Simulation summary

Crystal, Symmetry, Theory, Remark, Enthalpy of mixing ΔH_mix from the P-6m2 end members Co6HfGe4 and Pd6HfGe4 [meV atom⁻¹]
Co3Pd3HfGe4, "Pm, monoclinic", rMS-RPBEl, doubtful: it includes the strain energy of another functional's geometry, 50.42
CoPd5HfGe4, "Amm2, orthorhombic", r²SCAN, doubtful: the cell and its end members may not have kept one structure, 13.69